compound & space group & case & functional & surface energy per unit area [J/m2] \\
\hline
TiIr & Cmcm & (010) surface, 12.2 Å film & r2SCAN & 2.55 \\
Ti3Pd2 & P4/mmm & (101) surface, 11.2 Å film & PBEsol & 2.26 \\
ordered W0.5Mo0.5(010) surface & Amm2 & 8.9 Å thin film & r2SCAN & 3.30 \\
ordered Cs0.8K0.2H(11-20) surface & R-3m & 6.5 Å thin film & PBEsol & 0.24 \\